Crystal; Case; Functional; Remark; Result
one C atom on freestanding h-BN monolayer with a Stone–Thrower–Wales defect; at the permeation transition state, relaxed defect with two inequivalent sides, one labeled upper; HSE06-D3(BJ) on r2SCAN+rVV10 geometries; "bonds of the sheet break open; the atom heals the defect"; "total spin magnetic moment 2 Bohr magnetons; largest antiparallel atomic moment, magnitude in the PAW sphere 0.39 Bohr magnetons; largest per-atom magnetic moment, absolute size within its PAW sphere 0.79 Bohr magnetons; theoretical Eg at Γ (72-atom periodic sheet) 1.80 eV"
interstitial H near SiO2 on Si-strained Si0.5Ge0.5(001); Si0.5Ge0.5 side of interface 2, 4.0 Å in, coordinated by 2 Si when charged +1 and by 1 Si when charged -1; DFT-HSE06; one site in one model; "net magnetic moment (spin only) in charge state 0 1 Bohr magnetons; length of the shortest bond formed by the H atom, with Si, charge state 0 1.536 Å; IAO charge on the hydrogen atom (q = 0) -0.10 e; largest atomic Hirshfeld spin population, on Ge, charge state 0 0.36 Bohr magnetons"
O vacancy near the interface of amorphous HfO2 on one-layer WSe2; a-HfO2 side, 4.6 Å from interface 1, site with 4 Hf nearest neighbors; HSE06+D3(BJ); one site in one model; "net magnetic moment (spin only) in charge state 0 0.00 Bohr magnetons; minimum Hf–Hf distance across the vacancy (q = 0) 3.15 Å"
interstitial O near the interface of amorphous HfO2 on amorphous SiO2; 4.0 Å into the amorphous SiO2 from interface 1, bonded to 2 O at charge +2, bonded to 3 Hf at charge -2; DFT-HSE06; "one site in one model; its depth differs with its charge"; "net magnetic moment (spin only) in charge state +2 0.00 Bohr magnetons; shortest bond length of the O atom, to O, charge state +2 1.417 Å; IAO charge on the oxygen atom (q = +2) 0.03 e"
a Si vacancy near the interface of nitrided SiO2 on Si0.75Ge0.25(110) strained to Si; 8.5 Å into the Si0.75Ge0.25 from interface 1, at a site bonded to 3 Ge + 1 Si; DFT-HSE06; one site in one model; "net magnetic moment (spin only) in charge state 0 0.00 Bohr magnetons; shortest Si-Ge internuclear distance across the vacancy with the defect in charge state 0 2.87 Å"
O vacancy with 2 H atoms added near the interface between HfO2 and Si(001); in amorphous HfO2, 1.1 Å from interface 1, where the upper (001) face of Si meets HfO2; DFT-HSE06; one site in one model; net magnetic moment (spin only) in charge state 0 0.00 Bohr magnetons
interstitial H near the interface of Al2O3 on cation-terminated In0.5Ga0.5As(001); 4.3 Å into the In0.5Ga0.5As from interface 1, the upper cation-terminated (001) face of In0.5Ga0.5As against Al2O3, bonded to 1 As at charge +1, bonded to 1 Ga at charge -1; DFT-HSE06; one site in one model; "net magnetic moment (spin only) in charge state 0 1 Bohr magnetons; length of the shortest bond formed by the H atom, with Ga, charge state 0 1.698 Å; IAO charge on the hydrogen atom (q = 0) -0.07 e; largest atomic Hirshfeld spin population, on As, charge state 0 0.34 Bohr magnetons"
C dangling bond (backed by three Si) with added OH near the interface of Al2O3 on 4H-SiC(0001); depth 1.0 Å in the 4H-SiC, Al2O3 on C-face (000-1), interface 2; DFT-HSE06; "one site in one model; involves a charge that breaks a bond of the interface's own; its depth differs with its charge"; net magnetic moment (spin only) in charge state -2 0.00 Bohr magnetons
O-site N near the a-Al2O3/a-InGaZnO4 interface; a-Al2O3 side, 5.2 Å from interface 2, site with 3 Al nearest neighbors; DFT-HSE06; one site in one model; "net magnetic moment (spin only) in charge state +2 1 Bohr magnetons; length of the shortest bond formed by the N atom, with O, charge state +2 1.361 Å; IAO charge on the nitrogen atom (q = +2) -0.34 e; largest atomic Hirshfeld spin population, on N, charge state +2 0.61 Bohr magnetons"
substitutional nitrogen (N_O) with additional fluorine near the a-HfO2/a-In2O3 heterointerface; 0.6 Å into the a-In2O3 from interface 1; DFT-HSE06; "one site in one model; its depth differs with its charge"; "net magnetic moment (spin only) in charge state +1 1 Bohr magnetons; largest atomic Hirshfeld spin population, on N, charge state +1 0.55 Bohr magnetons"
O-vacancy defect close to the Al2O3-on-GaAs(001) interface (GaAs termination: As); 2.5 Å inside the amorphous Al2O3 layer from interface 1, the top As-terminated (001) GaAs face, 3 Al neighbours bonded; DFT-HSE06; one site in one model; "net magnetic moment (spin only) in charge state 0 0.00 Bohr magnetons; minimum Al–Al distance across the vacancy (q = 0) 2.76 Å"
a Si vacancy with added 3 H near the interface of HfO2/SiO2 on Si(001); 3.0 Å into the Si from interface 1, the upper (001) face of Si against SiO2; DFT-HSE06; one site in one model; net magnetic moment (spin only) in charge state -1 0.00 Bohr magnetons
oxygen vacancy (V_O) close to the interface between amorphous HfO2 and amorphous Al2O3; a-HfO2 side, 1.9 Å from interface 1, site with 3 Hf nearest neighbors; DFT-HSE06; "one site in one model; the defect moves or rebonds away from this site"; "net magnetic moment (spin only) in charge state +2 0.00 Bohr magnetons; minimum Hf–Hf distance across the vacancy (q = +2) 3.25 Å"
As-vacancy defect close to the HfO2-on-InAs(001) interface (InAs termination: In); d = 8.1 Å from interface 1 on the InAs side, upper InAs (001) face with cation termination contacting HfO2, 4×In coordination; DFT-HSE06; one site in one model; "net magnetic moment (spin only) in charge state -2 1 Bohr magnetons; minimum In–In distance across the vacancy (q = -2) 3.07 Å; largest atomic Hirshfeld spin population, on In, charge state -2 0.14 Bohr magnetons"
P on Si's site with added H near the interface of nitrided SiO2 on the polar faces of 4H-SiC; interface 1 of nitrided SiO2 on Si-face 4H-SiC (0001), 0.7 Å into the 4H-SiC; DFT-HSE06; one site in one model; net magnetic moment (spin only) in charge state 0 0.00 Bohr magnetons
extra O atom at an interstitial site near the amorphous HfO2/amorphous InGaZn4O7 interface; 0.5 Å from interface 1 in a-InGaZn4O7, bonded to 2 O for q = +2 and to 2 Hf + 1 Zn for q = -2; DFT-HSE06; "one site in one model; the defect moves or rebonds away from this site"; "net magnetic moment (spin only) in charge state -1 1 Bohr magnetons; length of the shortest bond formed by the O atom, with Hf, charge state -1 1.984 Å; IAO charge on the oxygen atom (q = -1) -0.87 e; largest atomic Hirshfeld spin population, on O, charge state -1 0.56 Bohr magnetons"
Ge dangling bond (backed by two Ge and one O) with added O near the interface of GeO2 on Ge(001); located in Ge, interface 1 at a distance of 0.8 Å; DFT-HSE06; "one site in one model; the passivant also bonds to other atoms"; "net magnetic moment (spin only) in charge state 0 1 Bohr magnetons; length of the shortest bond formed by the O atom, with Ge, charge state 0 1.741 Å; IAO charge on the oxygen atom (q = 0) -0.80 e; largest atomic Hirshfeld spin population, on Ge, charge state 0 0.45 Bohr magnetons"
Hf on Si's site near the interface of Hf0.5Zr0.5O2/SiO2 on Si(001); in a-Hf0.5Zr0.5O2, 0.1 Å from interface 2, the first SiO2–Hf0.5Zr0.5O2 interface, 4-fold O-coordinated site; DFT-HSE06; one site in one model; "net magnetic moment (spin only) in charge state -1 1 Bohr magnetons; length of the shortest bond formed by the Hf atom, with O, charge state -1 1.915 Å; IAO charge on the hafnium atom (q = -1) 1.46 e; largest atomic Hirshfeld spin population, on Zr, charge state -1 0.40 Bohr magnetons"
interface-adjacent O vacancy for o-Hf0.5Zr0.5O2(100) on a-Al2O3; 0.8 Å into the orthorhombic Hf0.5Zr0.5O2 from interface 1, at a site bonded to 1 Al + 1 Hf + 1 Zr; DFT-HSE06; one site in one model; "net magnetic moment (spin only) in charge state +2 0.00 Bohr magnetons; shortest Al-Hf internuclear distance across the vacancy with the defect in charge state +2 3.25 Å"
an N vacancy with added H and F near the interface of Si3N4 on Si(001); 0.1 Å into the Si from interface 1; DFT-HSE06; one site in one model; net magnetic moment (spin only) in charge state -1 0.00 Bohr magnetons
extra O atom at an interstitial site near the amorphous Al2O3/amorphous In3GaZn2O8 interface; 2.5 Å into the amorphous In3GaZn2O8 from interface 2, bonded to 1 Ga + 2 In + 1 Zn at charge +1, bonded to 3 In + 1 Zn at charge -2; DFT-HSE06; "one site in one model; the defect moves or rebonds away from this site"; "net magnetic moment (spin only) in charge state +1 1 Bohr magnetons; length of the shortest bond formed by the O atom, with Zn, charge state +1 1.960 Å; IAO charge on the oxygen atom (q = +1) -0.94 e; largest atomic Hirshfeld spin population, on O, charge state +1 0.49 Bohr magnetons"
Hf-site Si near the a-HfO2/a-In3GaZn2O8 interface; a-In3GaZn2O8 side, 0.2 Å from interface 1, site with 6 O nearest neighbors; DFT-HSE06; one site in one model; "net magnetic moment (spin only) in charge state +2 0.00 Bohr magnetons; length of the shortest bond formed by the Si atom, with O, charge state +2 1.604 Å; IAO charge on the silicon atom (q = +2) 1.66 e"
extra N atom at an interstitial site near the SiO2/Si3N4 interface; within amorphous SiO2, 1.7 Å off interface 1, attached to 3 Si in charge state q = +1, to 2 Si in charge state q = -3; DFT-HSE06; "one site in one model; the defect moves or rebonds away from this site"; "net magnetic moment (spin only) in charge state 0 1 Bohr magnetons; length of the shortest bond formed by the N atom, with Si, charge state 0 1.687 Å; IAO charge on the nitrogen atom (q = 0) -1.14 e; largest atomic Hirshfeld spin population, on O, charge state 0 0.57 Bohr magnetons"
Si-site Ga near the a-SiO2/a-InGaZnO4 interface; a-SiO2 side, 1.3 Å from interface 1, site with 4 O nearest neighbors; DFT-HSE06; one site in one model; "net magnetic moment (spin only) in charge state -1 0.00 Bohr magnetons; length of the shortest bond formed by the Ga atom, with O, charge state -1 1.769 Å; IAO charge on the gallium atom (q = -1) 1.11 e"